First-principles data

trigonal hafnium tungstate (HfW2O8) [P-3m1] by DD-r2SCANH -> theoretical lowest direct band-gap energy E_dir 6.865 eV
monoclinic Al4Se3S3 [Cm], +1% axial strain along [001] at fixed cross-section by r2SCAN+D3(BJ) -> theoretical lowest direct band-gap energy E_dir 2.066 eV
tetragonal YAu4 [I4/mmm] by r2SCAN meta-GGA (remark: without LO-TO splitting) -> highest phonon wavenumber at q = 0 (without LO–TO splitting) 172 1/cm
orthorhombic LiSi2P3 [Imm2] by SevenNet-l3i5 (machine-learned potential) (remark: without LO-TO splitting) -> highest phonon wavenumber at q = 0 (without LO–TO splitting) 489 1/cm
tetragonal HfTiNbAu [P4mm] by DFT (PBEsol) -> directionally averaged resistivity–mean free path product 8.349 10⁻¹⁶ Ω m², in-plane ρλ product 7.335 10⁻¹⁶ Ω m², ρλ product along [001] 11.54 10⁻¹⁶ Ω m², Voigt-Reuss-Hill Poisson ratio ν_VRH 0.354, longitudinal acoustic velocity (polycrystalline average) 4.233 km s⁻¹, polycrystalline transverse sound velocity 2.011 km s⁻¹
Sn2ZnN [C2/m] by DFT (PBEsol) -> volume 17.7 Å³/atom
tetragonal Cs2AgCl7 [I4/mmm], uniaxially strained by +1.6% along [001] by DFT (PBEsol) -> theoretical bandgap energy 0.96 eV
monoclinic Pb2CdSn3S6 [C2/m] by HSE06 hybrid DFT -> conduction-band effective mass 0.20 m_e
A15 tungsten, +2.4% equibiaxial strain in (110) by r2SCAN meta-GGA -> electronic density of states near the Fermi level (within about 0.2 eV) 0.305 states/eV per atom, strain energy 29.13 meV per atom, mean in-plane stress (negative in compression) 11.63 GPa
Ir4Cd4AlB [C2/m] by r2SCAN meta-GGA -> minimum optical phonon frequency ω_min at the Γ point (imaginary modes negative) 75.51 1/cm
hexagonal TaZn3 [P-6m2], lattice parameters set to TaAu3 values by HSE06 hybrid DFT -> electronic density of states near the Fermi level (within about 0.2 eV) 0.431 states/eV per atom, ⟨vF⟩ 5.805 10⁵ m/s
monoclinic MgBi2F8 [C2/m] by PET-MAD-S 1.6+D3(BJ) (machine-learned potential) -> volume 14.0 Å³/atom
monoclinic HfZrS2Se2 [Cm], uniaxially strained by +2% along [010] by r2SCAN+D3(BJ) (remark: without LO-TO splitting) -> highest phonon wavenumber at q = 0 (without LO–TO splitting) 305 1/cm
rhombohedral ZnIn2GeO6 [R3] by r2SCAN meta-GGA -> conduction-band effective mass 0.21 m_e
ferroelectric orthorhombic hafnium oxide by HSE06 hybrid DFT -> theoretical bandgap energy 6.01 eV; vs observed: HfO2 (phase not stated): band gap 5.65 eV (indirect)
CdAu5Al [P4/mmm] by OFR2 -> theoretical bandgap energy 0.00 eV
rhombohedral LaCu2Ga [R-3m] by MACE-MPA-0 (machine-learned potential) (remark: without LO-TO splitting) -> highest phonon wavenumber at q = 0 (without LO–TO splitting) 194 1/cm
tetragonal NaRhGa [P4/nmm] by DFT (PBEsol) -> elastic stiffness constant C33 40.98 GPa, elastic stiffness constant C44 4.26 GPa, Voigt-Reuss-Hill Poisson ratio ν_VRH 0.301
tetragonal CuPd5As [P4/mmm] by DFT (PBEsol) -> elastic stiffness constant C33 228.9 GPa, elastic stiffness constant C44 74.84 GPa, Voigt-Reuss-Hill Poisson ratio ν_VRH 0.352, longitudinal acoustic velocity (polycrystalline average) 4.911 km s⁻¹, polycrystalline transverse sound velocity 2.346 km s⁻¹, Debye characteristic temperature from elastic data 319.5 K
orthorhombic LaAgAu3 [Imm2] by HSE06 hybrid DFT -> electronic density of states near the Fermi level (within about 0.4 eV) 0.339 states/eV per atom, highest Γ-point phonon frequency of the simulation cell 174.5 1/cm
VZrTa2Ge2 [I4mm] by DFT (PBEsol) (remark: without LO-TO splitting) -> highest phonon wavenumber at q = 0 (without LO–TO splitting) 277 1/cm
tetragonal LiTaN2 [I-42d] by r2SCAN meta-GGA -> mass density 6.833 g cm⁻³, avg. NN distance rNN 1.994 angstrom, cell length a 4.799 angstrom, lattice parameter c 9.114 angstrom, average nearest-neighbor distance at the 4-coordinate Ta site 1.939 angstrom
rhombohedral zinc cyanamide (ZnCN2) [R-3m] by vdW-DF-cx (remark: doubtful) -> hole effective mass mh* harmonically averaged over directions 0.858 m_e
rhombohedral Sc5Al2N7 [R-3m] by PET-OMAD-S (machine-learned potential) -> ΔEf -1.84 eV/atom
tetragonal Ag2Cu5 [I4/mmm] by EAM (force field) (remark: without LO-TO splitting) -> highest phonon wavenumber at q = 0 (without LO–TO splitting) 236 1/cm
Cd2SnO4 [Pbam], +2.4% biaxial strain in the (100) plane by DFT-LDA -> theoretical lowest direct band-gap energy E_dir 0.420 eV
orthorhombic SnGe8Pb3 [Pmm2], at 1 GPa by SevenNet-0 (machine-learned potential) (remark: doubtful: it relaxed to a cell whose proportions differ from the given one's by over 8%; without LO-TO splitting) -> highest phonon wavenumber at q = 0 (without LO–TO splitting) 216 1/cm
tetragonal Ca5Ag [P4/mmm] by DFT-LDA -> electronic density of states near the Fermi level (within about 0.4 eV) 1.026 states/eV per atom
monoclinic AgCdGaSe3 [Cm] by DFT (PBEsol) -> minimum optical phonon frequency ω_min at the Γ point (imaginary modes negative) 28.96 1/cm
rhombohedral HgZn3S2Te2 [R3m] by PET-OMat-S (machine-learned potential) (remark: without LO-TO splitting) -> highest phonon wavenumber at q = 0 (without LO–TO splitting) 306 1/cm
cubic Zn7P [Fm-3m], lattice parameters set to Cu7P values by MS2 -> electronic density of states near the Fermi level (within about 0.2 eV) 0.259 states/eV per atom
tetragonal Nb5Mo3 [P4/mmm] by SevenNet-l3i5 (machine-learned potential) -> minimum optical phonon frequency ω_min at the Γ point (imaginary modes negative) 48.19 1/cm